First-principles data

Crystal; Case; Functional; Remark; Result
vacuum-separated ZrO₂ (001) slab containing 6 cation layers and constructed from the monoclinic structure (space group P21/c); H₂O coverage of 2 per 27 Å² on each side; LDA on r²SCAN+rVV10 geometries; "not checked against measurements; sensitive to the arrangement of H"; abs(E_vac(top face) − E_vac(bottom face)) 0.01 eV
a free-standing (100) film of 6 cation layers cut from antipolar orthorhombic (Pbca) Hf0.5Zr0.5O2; indexed on a 10.0 × 5.2 × 5.1 Å cell, Hf and Zr in alternate planes, with 2 H2O taken up on each face per 27 Å² cell; r²SCAN on r²SCAN+rVV10 geometries; "not checked against measurements; sensitive to the arrangement of H"; abs(E_vac(top face) − E_vac(bottom face)) 0.00 eV
vacuum-separated HfO₂ (100) slab containing 6 cation planes and constructed from the non-centrosymmetric orthorhombic structure (space group Pca2_1); polar along c, each face carrying 1 HF per 25 Å² surface cell; PBEsol on r²SCAN+rVV10 geometries; "not checked against measurements; sensitive to the arrangement of H"; abs(E_vac(top face) − E_vac(bottom face)) 0.00 eV
free-standing brookite TiO₂(001) slab with 6 cation layers; 5 adsorbed HF per face per 50 Å² surface unit cell, indices based on a 9.2 × 5.4 × 5.1 Å unit cell; r²SCAN+rVV10; "not checked against measurements; some molecules are loosely bound and turn easily; sensitive to the arrangement of H"; "abs(E_vac(top face) − E_vac(bottom face)) 0.00 eV; ionization energy shift with respect to the bare film (referenced to the bulk band edge, average of both faces) 0.23 eV"
isolated slab of 6 cation layers cut parallel to the (001) plane of β-Ga₂O₃ (space group C2/m); 2 H₂O adsorbed per side per 37 Å², (2×1) surface unit cell, indices of the 12.2 × 3.0 × 5.8 Å bulk cell; LDA on r²SCAN+rVV10 geometries; "not checked against measurements; sensitive to the arrangement of H"; abs(E_vac(top face) − E_vac(bottom face)) 0.00 eV
unsupported ultrathin film of rutile-phase SnO₂ (P42/mnm) consisting of 4 cation planes parallel to (110); 2 by 1 cell, each surface having taken up 2 HCl for every 43 Å²; r²SCAN on r²SCAN+rVV10 geometries; "not checked against measurements; sensitive to the arrangement of H"; abs(E_vac(top face) − E_vac(bottom face)) 0.00 eV